Calculated properties

Calculations on Ba2YS3 (space group C2/m) with HSE06 (remark: doubtful: it includes the strain energy of another functional's geometry) yield a ΔE_f of -2.23 eV per atom.